Simulation summary

Br5 Cs3 I2 Pb2 (space group I4/mmm, no. 139)
functional: r2SCAN+rVV10
minimum Pb–Br interatomic distance: 2.94 angstrom
minimum Pb–I interatomic distance: 3.16 angstrom
minimum Cs–I interatomic distance: 3.79 angstrom
minimum Cs–Br interatomic distance: 3.85 angstrom

La2Pd6As (space group C2/m)
functional: r²SCAN
Fermi-level DOS projected onto La 5d orbitals (per eV per La atom): 0.48
Fermi-level DOS projected onto La 4f orbitals (per eV per La atom): 0.074
Fermi-level DOS projected onto Pd 4d orbitals (per eV per Pd atom): 0.53
Fermi-level DOS projected onto As 4s orbitals (per eV per As atom): 0.033
Fermi-level DOS projected onto As 4p orbitals (per eV per As atom): 1.13

Ni3 Ta2 Zn1 (space group P6_3/mmc, no. 194)
functional: r²SCAN
magnitude of ms(Ta) with SOC: 0.37 μ_B
magnitude of ms(Ni) with SOC: 0.27 μ_B
total spin moment (SOC included): 1.76 μB per formula unit

Ag1 Br1 O1 Pb1 (space group P4/nmm, no. 129)
functional: r2SCAN+rVV10 shifted to the HSE06 gap
computed excess of the optical onset over the energy gap: 0.03 eV
direct optical absorption onset E_onset at 10 μm⁻¹: 4.13 eV
α_dir(589 nm): 2.6 per μm
limiting efficiency of a 0.5-micrometre-thick solar cell based on the direct absorption spectrum: 29.6 %

CaRhZn (space group Imma)
functional: r²SCAN
G-modulus: 35.6 GPa
modulus of elasticity in tension: 94.8 GPa
Poisson ratio: 0.33
density ρ: 6.44 g/cm^3
K: 92.1 GPa
universal elastic anisotropy (AU): 0.84

Ag3NiCl6 (space group R-3)
functional: r2SCAN+U
site-resolved magnetic moment (Ag): -0.14 μ_B

Be1 Si1 Te4 Tl2 (space group I-42m, no. 121)
functional: r2SCAN+rVV10
valence-band hole effective mass within the ab plane: 0.41 m_e
hole mass parallel to the c-axis: 2.2 m_e

Ga1 La6 Mg5 (space group Cmmm, no. 65)
functional: r²SCAN
G-modulus: 21.1 GPa
modulus of elasticity in tension: 53.2 GPa
Poisson ratio: 0.26
density ρ: 4.64 g/cm^3
K: 36.6 GPa
universal elastic anisotropy (AU): 2.5

B6 Ni3 Yb2 (space group Cmmm, no. 65)
functional: r²SCAN
magnetic moment: 0.00 μB per atom

Cr1 Ga3 Ni12 (space group P4/mmm, no. 123)
functional: r²SCAN
remark: metallic, and in good metals electrons carry most of the heat
Pugh ratio (K/G): 2.11
longitudinal wave speed cL: 6.03 km s⁻¹
shear wave velocity: 3.25 km s⁻¹
mean sound velocity vm: 3.63 km s⁻¹
Debye characteristic temperature: 485 K
κph,min: 1.4 W/m·K

Co1 Hf1 Mn1 Ti1 (space group P4mm, no. 99)
functional: r²SCAN
zz component of the Hf electric-field-gradient tensor in its principal axis system: 0.94 ×10²¹ V/m²
asymmetry parameter of the electric field gradient at Hf: 0.00
abs(CQ) for Hf: 76.4 MHz
highest zero-field quadrupole resonance frequency of the Hf nuclei: 16.4 MHz
zz component of the Ti electric-field-gradient tensor in its principal axis system: 0.91 ×10²¹ V/m²
asymmetry parameter of the electric field gradient at Ti: 0.00

NaH3Se2O6 (space group P21/c)
functional: r²SCAN
electron effective mass m*: 2.40 m_e